First-principles data

lone gallium atom on a free-standing one-layer 1H-WS2 membrane with a top-side S vacancy dimer, where the adatom comes to rest from above, 2D periodic sheet model with 79 atoms by HSE06+rVV10 on r²SCAN+rVV10 geometries -> ε_HOMO relative to E_vac on the atom's side -5.42 eV, absolute LUMO level on the vacuum scale, atom side -4.50 eV
single Cs atom on unsupported monolayer hexagonal BN with a one-ring, six-atom pore, adatom binding site, substrate supercell of 66 atoms by HSE06+rVV10 on r²SCAN+rVV10 geometries -> ε_HOMO relative to E_vac on the atom's side -4.05 eV, absolute LUMO level on the vacuum scale, atom side -2.09 eV
Pb single atom on defective free-standing 1H-WSe2 monolayer with a seven-atom vacancy (1 W + its 6 Se neighbours), adatom binding site, substrate supercell of 74 atoms by r²SCAN+rVV10 -> ε_HOMO relative to E_vac on the atom's side -5.29 eV, absolute LUMO level on the vacuum scale, atom side -4.97 eV
single Cd atom on freestanding 1T-PtS2 monolayer with one S vacancy in the top S layer, where the adatom comes to rest from above, 2D periodic sheet model with 47 atoms by r²SCAN+rVV10 -> ε_HOMO relative to E_vac on the atom's side -5.45 eV, absolute LUMO level on the vacuum scale, atom side -4.74 eV
one Sn atom on free-standing monolayer 1H-WS2 with a vacancy of one W and all its six S neighbours, where it lands, in a periodic sheet of 74 atoms by HSE06+rVV10 on r²SCAN+rVV10 geometries -> ε_HOMO relative to E_vac on the atom's side -6.06 eV, absolute LUMO level on the vacuum scale, atom side -5.16 eV
one Sr atom on free-standing monolayer InSe with one Se vacancy in the upper face, where it lands from above, in a periodic sheet of 63 atoms by r²SCAN+rVV10 -> ε_HOMO relative to E_vac on the atom's side -4.30 eV, absolute LUMO level on the vacuum scale, atom side -3.33 eV
single Sr atom on suspended 1H-MoS2 monolayer with three S-column vacancies surrounding a single ring, adatom binding site, substrate supercell of 75 atoms by r²SCAN+rVV10 -> ε_HOMO relative to E_vac on the atom's side -4.80 eV, absolute LUMO level on the vacuum scale, atom side -4.08 eV
one Ta atom adsorbed on 2% biaxially tensile-strained free-standing pristine monolayer 1H-MoS2, adatom binding site, substrate supercell of 81 atoms by r²SCAN+rVV10 -> ε_HOMO relative to E_vac on the atom's side -4.98 eV, absolute LUMO level on the vacuum scale, atom side -4.57 eV
Ca (single atom) / free-standing pristine 1L 1T-ZrS2, adatom binding site, substrate supercell of 48 atoms by r²SCAN+rVV10 (remark: the spin state depends on the k-mesh) -> ε_HOMO relative to E_vac on the atom's side -4.20 eV, absolute LUMO level on the vacuum scale, atom side -4.11 eV
one Cs atom on a free-standing octahedral (1T) PtS2 monolayer missing one S atom from the upper face and a nearest S atom from the lower face, adatom binding site, substrate supercell of 46 atoms by r²SCAN+rVV10 -> ε_HOMO relative to E_vac on the atom's side -4.48 eV, absolute LUMO level on the vacuum scale, atom side -3.91 eV
one Sb atom on free-standing monolayer 1H-MoTe2 with one Mo vacancy, where it lands, in a periodic sheet of 62 atoms by r²SCAN+rVV10 -> ε_HOMO relative to E_vac on the atom's side -4.68 eV, absolute LUMO level on the vacuum scale, atom side -4.27 eV
one Mg atom on suspended single-layer 1H-MoTe2 with two vertically aligned Te vacancies, one per face, adatom binding site, substrate supercell of 61 atoms by r²SCAN+rVV10 -> ε_HOMO relative to E_vac on the atom's side -4.58 eV, absolute LUMO level on the vacuum scale, atom side -3.96 eV